First-principles data

amorphous Zr90Al10 oxynitride with 25% N / r²SCAN+rVV10 (remark: a learned potential made the glass) / phonon heat capacity Cv(500 K) in the harmonic approximation: 0.543 kJ/(kg K) / phonon heat capacity Cv(600 K) in the harmonic approximation: 0.562 kJ/(kg K)
amorphous Zn65Ga20Ge15 oxide / r²SCAN+rVV10 (remark: a learned potential made the glass) / phonon heat capacity Cv(100 K) in the harmonic approximation: 0.230 kJ/(kg K) / phonon heat capacity Cv(150 K) in the harmonic approximation: 0.327 kJ/(kg K) / phonon heat capacity Cv(200 K) in the harmonic approximation: 0.400 kJ/(kg K) / phonon heat capacity Cv(250 K) in the harmonic approximation: 0.455 kJ/(kg K) / phonon heat capacity Cv(300 K) in the harmonic approximation: 0.496 kJ/(kg K) / phonon heat capacity Cv(400 K) in the harmonic approximation: 0.548 kJ/(kg K)
Si₀.₉₂Ca₀.₀₈O₁.₂₁N₀.₄₇ glass / r²SCAN+rVV10 (remark: a learned potential made the glass) / phonon heat capacity Cv(100 K) in the harmonic approximation: 0.234 kJ/(kg K) / phonon heat capacity Cv(150 K) in the harmonic approximation: 0.384 kJ/(kg K) / phonon heat capacity Cv(200 K) in the harmonic approximation: 0.513 kJ/(kg K) / phonon heat capacity Cv(250 K) in the harmonic approximation: 0.623 kJ/(kg K) / phonon heat capacity Cv(300 K) in the harmonic approximation: 0.716 kJ/(kg K) / phonon heat capacity Cv(400 K) in the harmonic approximation: 0.858 kJ/(kg K)
SnO₂-In₂O₃-MgO glass (20.5 mol% MgO and 13.6 mol% In₂O₃, balance SnO₂) / r²SCAN+rVV10 (remark: a learned potential made the glass) / phonon heat capacity Cv(500 K) in the harmonic approximation: 0.472 kJ/(kg K) / phonon heat capacity Cv(600 K) in the harmonic approximation: 0.487 kJ/(kg K)
HfO₂-SiO₂-SrO glass (32 mol% SiO₂ and 16 mol% SrO, balance HfO₂) / r²SCAN+rVV10 (remark: a learned potential made the glass) / phonon heat capacity Cv(100 K) in the harmonic approximation: 0.150 kJ/(kg K) / phonon heat capacity Cv(150 K) in the harmonic approximation: 0.219 kJ/(kg K) / phonon heat capacity Cv(200 K) in the harmonic approximation: 0.273 kJ/(kg K) / phonon heat capacity Cv(250 K) in the harmonic approximation: 0.315 kJ/(kg K) / phonon heat capacity Cv(300 K) in the harmonic approximation: 0.347 kJ/(kg K) / phonon heat capacity Cv(400 K) in the harmonic approximation: 0.392 kJ/(kg K)
ZnO-In₂O₃-SnO₂-Ga₂O₃ glass (30.3 mol% SnO₂, 17 mol% In₂O₃ and 4.2 mol% Ga₂O₃, balance ZnO) / r²SCAN+rVV10 (remark: a learned potential made the glass) / phonon heat capacity Cv(100 K) in the harmonic approximation: 0.187 kJ/(kg K) / phonon heat capacity Cv(150 K) in the harmonic approximation: 0.269 kJ/(kg K) / phonon heat capacity Cv(200 K) in the harmonic approximation: 0.332 kJ/(kg K) / phonon heat capacity Cv(250 K) in the harmonic approximation: 0.377 kJ/(kg K) / phonon heat capacity Cv(300 K) in the harmonic approximation: 0.410 kJ/(kg K) / phonon heat capacity Cv(400 K) in the harmonic approximation: 0.451 kJ/(kg K)
amorphous Ge31Ga11Se58 / r²SCAN+rVV10 (remark: a learned potential made the glass) / phonon heat capacity Cv(500 K) in the harmonic approximation: 0.322 kJ/(kg K) / phonon heat capacity Cv(600 K) in the harmonic approximation: 0.324 kJ/(kg K)
glassy La₅₀Ni₄₄P₆ / r2SCAN (remark: a learned potential made the glass) / phonon heat capacity Cv(500 K) in the harmonic approximation: 0.254 kJ/(kg K) / phonon heat capacity Cv(600 K) in the harmonic approximation: 0.255 kJ/(kg K)
amorphous Fe71B21Ta8 / r2SCAN (remark: a learned potential made the glass) / phonon heat capacity Cv(500 K) in the harmonic approximation: 0.413 kJ/(kg K) / phonon heat capacity Cv(600 K) in the harmonic approximation: 0.420 kJ/(kg K)
ZrO₂-Al₂O₃-Y₂O₃ glass (19.9 mol% Al₂O₃ and 12.6 mol% Y₂O₃, balance ZrO₂) / r²SCAN+rVV10 (remark: a learned potential made the glass) / phonon heat capacity Cv(500 K) in the harmonic approximation: 0.608 kJ/(kg K) / phonon heat capacity Cv(600 K) in the harmonic approximation: 0.631 kJ/(kg K)
amorphous Si24Se76 / r²SCAN+rVV10 (remark: a learned potential made the glass) / phonon heat capacity Cv(500 K) in the harmonic approximation: 0.359 kJ/(kg K) / phonon heat capacity Cv(600 K) in the harmonic approximation: 0.364 kJ/(kg K)
glassy Co₇₁P₁₈Mo₆B₅ / r2SCAN (remark: a learned potential made the glass) / phonon heat capacity Cv(500 K) in the harmonic approximation: 0.444 kJ/(kg K) / phonon heat capacity Cv(600 K) in the harmonic approximation: 0.450 kJ/(kg K)
Al₂O₃-SiO₂-Y₂O₃ glass (37.4 mol% SiO₂ and 13 mol% Y₂O₃, balance Al₂O₃) / r²SCAN+rVV10 (remark: a learned potential made the glass) / phonon heat capacity Cv(100 K) in the harmonic approximation: 0.226 kJ/(kg K) / phonon heat capacity Cv(150 K) in the harmonic approximation: 0.370 kJ/(kg K) / phonon heat capacity Cv(200 K) in the harmonic approximation: 0.494 kJ/(kg K) / phonon heat capacity Cv(250 K) in the harmonic approximation: 0.595 kJ/(kg K) / phonon heat capacity Cv(300 K) in the harmonic approximation: 0.676 kJ/(kg K) / phonon heat capacity Cv(400 K) in the harmonic approximation: 0.789 kJ/(kg K)
Ge₀.₅₁Ti₀.₄₉O₂ glass / r²SCAN+rVV10 (remark: a learned potential made the glass) / phonon heat capacity Cv(500 K) in the harmonic approximation: 0.698 kJ/(kg K) / phonon heat capacity Cv(600 K) in the harmonic approximation: 0.728 kJ/(kg K)
glassy Zr₆₂Ti₃₈ / r2SCAN (remark: a learned potential made the glass; some cells are partly ordered) / phonon heat capacity Cv(100 K) in the harmonic approximation: 0.229 kJ/(kg K) / phonon heat capacity Cv(150 K) in the harmonic approximation: 0.278 kJ/(kg K) / phonon heat capacity Cv(200 K) in the harmonic approximation: 0.300 kJ/(kg K) / phonon heat capacity Cv(250 K) in the harmonic approximation: 0.311 kJ/(kg K) / phonon heat capacity Cv(300 K) in the harmonic approximation: 0.318 kJ/(kg K) / phonon heat capacity Cv(400 K) in the harmonic approximation: 0.325 kJ/(kg K)
Sb₄₀Se₃₄As₂₆ glass / r²SCAN+rVV10 (remark: a learned potential made the glass) / phonon heat capacity Cv(100 K) in the harmonic approximation: 0.199 kJ/(kg K) / phonon heat capacity Cv(150 K) in the harmonic approximation: 0.229 kJ/(kg K) / phonon heat capacity Cv(200 K) in the harmonic approximation: 0.243 kJ/(kg K) / phonon heat capacity Cv(250 K) in the harmonic approximation: 0.249 kJ/(kg K) / phonon heat capacity Cv(300 K) in the harmonic approximation: 0.253 kJ/(kg K) / phonon heat capacity Cv(400 K) in the harmonic approximation: 0.257 kJ/(kg K)
amorphous Ni60N22Si9W9 / r2SCAN (remark: a learned potential made the glass) / phonon heat capacity Cv(500 K) in the harmonic approximation: 0.406 kJ/(kg K) / phonon heat capacity Cv(600 K) in the harmonic approximation: 0.414 kJ/(kg K)
Te₅₀Sb₂₇Ga₁₇Se₆ glass / r²SCAN+rVV10 (remark: a learned potential made the glass) / phonon heat capacity Cv(100 K) in the harmonic approximation: 0.176 kJ/(kg K) / phonon heat capacity Cv(150 K) in the harmonic approximation: 0.198 kJ/(kg K) / phonon heat capacity Cv(200 K) in the harmonic approximation: 0.207 kJ/(kg K) / phonon heat capacity Cv(250 K) in the harmonic approximation: 0.211 kJ/(kg K) / phonon heat capacity Cv(300 K) in the harmonic approximation: 0.214 kJ/(kg K) / phonon heat capacity Cv(400 K) in the harmonic approximation: 0.217 kJ/(kg K)
Te₃₈Se₃₅Ge₂₇ glass / r²SCAN+rVV10 (remark: a learned potential made the glass) / phonon heat capacity Cv(500 K) in the harmonic approximation: 0.256 kJ/(kg K) / phonon heat capacity Cv(600 K) in the harmonic approximation: 0.258 kJ/(kg K)
Se₅₁Ge₃₆P₇S₆ glass / r²SCAN+rVV10 (remark: a learned potential made the glass) / phonon heat capacity Cv(500 K) in the harmonic approximation: 0.345 kJ/(kg K) / phonon heat capacity Cv(600 K) in the harmonic approximation: 0.347 kJ/(kg K)
amorphous Si59Al33Li8 oxide / r²SCAN+rVV10 (remark: a learned potential made the glass; the cells have voids) / phonon heat capacity Cv(500 K) in the harmonic approximation: 1.01 kJ/(kg K) / phonon heat capacity Cv(600 K) in the harmonic approximation: 1.08 kJ/(kg K)
amorphous Ti38Zr33Nb29 oxide / r²SCAN+rVV10 (remark: a learned potential made the glass) / phonon heat capacity Cv(500 K) in the harmonic approximation: 0.631 kJ/(kg K) / phonon heat capacity Cv(600 K) in the harmonic approximation: 0.654 kJ/(kg K)
SiO₂-La₂O₃-ZrO₂ glass (14.4 mol% ZrO₂ and 11.1 mol% La₂O₃, balance SiO₂) / r²SCAN+rVV10 (remark: a learned potential made the glass) / phonon heat capacity Cv(500 K) in the harmonic approximation: 0.668 kJ/(kg K) / phonon heat capacity Cv(600 K) in the harmonic approximation: 0.704 kJ/(kg K)
PbO-doped Ta₂O₅ glass (18.2 mol% PbO) / r²SCAN+rVV10 (remark: a learned potential made the glass) / phonon heat capacity Cv(100 K) in the harmonic approximation: 0.128 kJ/(kg K) / phonon heat capacity Cv(150 K) in the harmonic approximation: 0.183 kJ/(kg K) / phonon heat capacity Cv(200 K) in the harmonic approximation: 0.226 kJ/(kg K) / phonon heat capacity Cv(250 K) in the harmonic approximation: 0.258 kJ/(kg K) / phonon heat capacity Cv(300 K) in the harmonic approximation: 0.282 kJ/(kg K) / phonon heat capacity Cv(400 K) in the harmonic approximation: 0.314 kJ/(kg K)
amorphous Sb36Ge10Te54 / r²SCAN+rVV10 (remark: a learned potential made the glass) / phonon heat capacity Cv(100 K) in the harmonic approximation: 0.173 kJ/(kg K) / phonon heat capacity Cv(150 K) in the harmonic approximation: 0.191 kJ/(kg K) / phonon heat capacity Cv(200 K) in the harmonic approximation: 0.198 kJ/(kg K) / phonon heat capacity Cv(250 K) in the harmonic approximation: 0.201 kJ/(kg K) / phonon heat capacity Cv(300 K) in the harmonic approximation: 0.203 kJ/(kg K) / phonon heat capacity Cv(400 K) in the harmonic approximation: 0.205 kJ/(kg K)
Ge₅₀Te₂₃S₁₇Sn₁₀ glass / r²SCAN+rVV10 (remark: a learned potential made the glass) / phonon heat capacity Cv(500 K) in the harmonic approximation: 0.295 kJ/(kg K) / phonon heat capacity Cv(600 K) in the harmonic approximation: 0.297 kJ/(kg K)
Co₅₇B₃₂P₁₁ glass / r2SCAN (remark: a learned potential made the glass) / phonon heat capacity Cv(500 K) in the harmonic approximation: 0.565 kJ/(kg K) / phonon heat capacity Cv(600 K) in the harmonic approximation: 0.580 kJ/(kg K)
amorphous Cu75La25 / r2SCAN (remark: a learned potential made the glass) / phonon heat capacity Cv(500 K) in the harmonic approximation: 0.299 kJ/(kg K) / phonon heat capacity Cv(600 K) in the harmonic approximation: 0.300 kJ/(kg K)
SnO₂-ZnO-WO₃ glass (35 mol% ZnO and 13 mol% WO₃, balance SnO₂) / r²SCAN+rVV10 (remark: a learned potential made the glass) / phonon heat capacity Cv(500 K) in the harmonic approximation: 0.452 kJ/(kg K) / phonon heat capacity Cv(600 K) in the harmonic approximation: 0.466 kJ/(kg K)
amorphous C60H40 at 1.737 g/cm³ / r²SCAN+rVV10 (remark: a learned potential made the glass) / phonon heat capacity Cv(500 K) in the harmonic approximation: 1.68 kJ/(kg K) / phonon heat capacity Cv(600 K) in the harmonic approximation: 1.93 kJ/(kg K)
Ge₄₆Se₂₇Si₁₇Te₁₀ glass / r²SCAN+rVV10 (remark: a learned potential made the glass) / phonon heat capacity Cv(100 K) in the harmonic approximation: 0.214 kJ/(kg K) / phonon heat capacity Cv(150 K) in the harmonic approximation: 0.264 kJ/(kg K) / phonon heat capacity Cv(200 K) in the harmonic approximation: 0.292 kJ/(kg K) / phonon heat capacity Cv(250 K) in the harmonic approximation: 0.309 kJ/(kg K) / phonon heat capacity Cv(300 K) in the harmonic approximation: 0.318 kJ/(kg K) / phonon heat capacity Cv(400 K) in the harmonic approximation: 0.329 kJ/(kg K)
SrO-doped SiO₂ glass (7 mol% SrO) / r²SCAN+rVV10 (remark: a learned potential made the glass; the cells have voids) / phonon heat capacity Cv(100 K) in the harmonic approximation: 0.256 kJ/(kg K) / phonon heat capacity Cv(150 K) in the harmonic approximation: 0.396 kJ/(kg K) / phonon heat capacity Cv(200 K) in the harmonic approximation: 0.513 kJ/(kg K) / phonon heat capacity Cv(250 K) in the harmonic approximation: 0.612 kJ/(kg K) / phonon heat capacity Cv(300 K) in the harmonic approximation: 0.696 kJ/(kg K) / phonon heat capacity Cv(400 K) in the harmonic approximation: 0.824 kJ/(kg K)